Relaxed structures from a DFT study of the recoil ejection of HfF5 from the surface of initially bare amorphous HfO2, then modified (O replaced by 2 F: 5.0 per nm²)

They can include metastable forms, forms that only their symmetry keeps from distorting, and reference structures, such as a clean host or a free molecule. Many lattices were held, and may come from another functional. Learned potentials proposed many of the starting structures, and made any amorphous part.

A slab (12 F, 6 H, 28 Hf and 53 O atoms), relaxed in r2SCAN with the first 49 atoms held:
99
Lattice="11.0452 0 0 -0.3012 10.8186 0 0 0 26.9" pbc="T T F"
H 3.936 6.808 2
O 4.147 7.473 2.655
H 0.503 1.544 3.021
H 2.618 3.776 3.006
O 1.034 0.885 3.479
O 1.971 3.436 3.627
H 6.892 8.544 3.691
O 1.544 9.102 3.869
O 9.528 8.735 4.066
Hf 3.057 7.979 4.209
H 4.377 10.627 4.22
O 2.018 6.307 4.3
O 4.565 9.685 4.311
O 6.901 8.257 4.61
Hf -0.088 9.996 4.559
O 10.165 4.413 4.75
Hf 2.333 1.742 4.914
O 4.261 1.958 4.916
Hf 1.026 4.792 4.981
H 6.879 6.044 4.958
O 9.872 0.572 5.287
O 6.962 5.309 5.578
O 7.571 2.533 5.751
Hf 8.725 8.243 5.782
O 1.72 0.124 5.932
Hf 5.617 9.168 6.042
O 1.548 3.061 6.129
Hf 8.717 4.309 6.109
O 3.958 7.954 6.117
Hf 5.618 2.347 6.356
O 9.403 6.454 6.389
O 10.53 9.066 6.431
O 5.564 0.263 6.567
Hf 8.797 1.012 6.78
O 7.66 9.826 6.836
O 0.983 5.385 6.872
O 5.046 4.194 6.951
O 6.887 7.56 6.973
O 9.74 2.813 7.215
Hf 6.206 5.764 7.69
O 1.466 8.172 7.661
Hf 0.733 10.249 7.7
Hf -0.152 6.857 7.828
Hf 0.517 3.438 7.92
O 7.726 4.499 7.956
O 4.279 2.079 8.061
O 6.846 1.814 8.203
Hf 3.387 7.977 8.179
O 5.192 9.052 8.168
O 10 0.192 8.218
O 4.213 6.147 8.339
O 1.003 1.499 8.39
Hf 5.23 0.329 8.645
O 10.314 5.028 8.634
O 2.781 10.189 8.617
Hf 4.008 3.966 8.769
O 9.415 8.119 8.779
Hf 7.356 8.709 8.803
O 2.035 4.033 9.165
O 6.905 6.78 9.384
Hf 7.507 3.174 9.561
O 6.626 10.45 9.628
O 5.753 4.249 9.735
O 0.418 9.88 9.716
O 0.405 6.842 9.924
Hf 10.736 1.031 9.982
O 8.823 1.74 10.211
O 2.943 8.096 10.188
O -0.052 3.105 10.288
O 3.792 2.802 10.513
F 4.391 0.157 10.556
Hf 10.311 5.112 10.616
Hf 10.081 8.553 10.732
Hf 2.192 10.055 10.701
O 8.325 4.699 10.774
O 7.915 8.592 10.855
F 3.399 5.397 10.95
O 1.579 1.128 11.129
O 6.515 2.111 11.108
Hf 1.922 3.193 11.091
Hf 7.415 6.586 11.303
F 5.375 7.51 11.284
O 9.523 10.475 11.255
Hf 7.867 0.343 11.36
Hf 1.914 6.847 11.373
O 9.459 6.768 11.603
Hf 5.169 3.362 11.845
O 0.963 5.018 11.766
O 0.941 8.571 11.817
F 6.132 5.131 12.266
F 6.012 10.038 12.437
F 3.375 9.667 12.491
F 3.089 3.44 12.76
F 3.315 7.181 12.943
Hf 4.941 8.464 13.007
F 8.17 0.983 13.133
F 6.781 7.475 13.186
F 5.425 2.595 13.556
F 4.886 8.506 14.881
